First-principles data

1. Hf4Ta2Al3C3 (space group C2/c): PBEsol electronic DOS in a window of about ±0.4 eV centered on the Fermi energy 0.324 states/eV per atom
2. (010)-oriented Co₂CuSrF₈ surface (space group Cmmm, no. 65), 3.6 Å slab: HISS net magnetic moment μ 0.58 μB/atom
3. monoclinic LaZr$_{2}$CrN$_{4}$ (space group P2$_{1}$/m), O$_\text{N}$ defect (next to 1 Cr), on 1 of 16 sublattice sites: r2SCAN+rVV10 electronic DOS in a window of about ±0.4 eV centered on the Fermi energy 0.452 states/eV per atom
4. tetragonal PbB$_{2}$Se$_{4}$ (space group I422): r2SCAN+rVV10 calculated widest band gap in the vicinity of the Fermi level 2.209 eV, calculated E$_{LUMO}$ − E$_{HOMO}$ 2.209 eV
5. monoclinic ZrPtSe$_{4}$ (space group C2/m), Li$_\text{i}^{0}$ defect, 36-atom host supercell, chemical potentials taken from the elemental phases: r2SCAN+rVV10 ΔE$_{f}$ -1.47 eV
6. tetragonal Co$_{2}$PtNi$_{2}$ (space group I4/mmm), (110) slab, film thickness 3.6 Å: PBEsol (remark: doubtful) electronic DOS in a window of about ±0.2 eV centered on the Fermi energy 1.457 states/eV per atom
7. tetragonal ordered CdSe$_{0.75}$Te$_{0.25}$ (space group P$\bar{4}$m2), Bi$_\text{Se}$ defect (site 2 of 2), on 1 of 12 sublattice sites: HSE06 calculated E$_{LUMO}$ − E$_{HOMO}$ 0.000 eV
8. trigonal BiSb$_{5}$Se$_{9}$ (space group P31m): N12 (remark: doubtful: it includes the strain energy of another functional's geometry) formation enthalpy -0.26 eV per atom
9. rhombohedral LaNiCuGa (space group R3m): r2SCAN+rVV10 formation enthalpy -0.42 eV per atom
10. BaCu2Al (space group C2/m): PET-OMat-S (machine-learned potential) bulk modulus B 46 GPa
11. rhombohedral ordered Ba$_{1.5}$Sr$_{1.5}$Sn$_{0.5}$Ge$_{0.5}$O (space group R$\bar{3}$m): r2SCAN G$_{Hill}$ 33.42 GPa, modulus of elasticity (Hill average) 80.35 GPa, single-crystal elastic constant C11 90.31 GPa, single-crystal elastic constant C12 22.47 GPa, single-crystal elastic constant C13 22.62 GPa, single-crystal elastic constant C33 88.75 GPa
12. monoclinic AsP$_{3}$ (space group Cm), Sn$_\text{As}$ defect, on 1 of 12 sublattice sites: r2SCAN+D3(BJ) a 10.51 Å, lattice constant b 3.367 Å, cell length c 5.836 Å, mean distance between the dopant and its 3 nearest neighbours 2.603 Å, volumetric strain based on volume per atom -2.695 %
13. Mn3Fe4 (space group R3), Pt substituting for Fe (site 2 of 2), 1 in 20: r2SCAN (remark: doubtful: the cells may be in different spin or electronic states, so their differences needn't come from the stated change) maximum site-projected spin moment 3.714 μB
14. tetragonal VIr, (101) slab, film thickness 8.7 Å: MS-PBEl E$_{vac}$ − E$_{F}$ 4.39 eV
15. tetragonal Ba$_{2}$HfS$_{2}$Se$_{2}$ (space group I4/mmm): r2SCAN+rVV10 (remark: doubtful) reciprocal of the direction-averaged inverse hole effective mass 0.609 m_0
16. Pt$_{2}$PdIn$_{4}$, (10$\bar{1}$1)-oriented film, approximately 7 Å thick, indexed in the ordered unit cell, with Mg on the outermost In sites: TM (remark: doubtful) electronic DOS in a window of about ±0.2 eV centered on the Fermi energy 0.419 states/eV per atom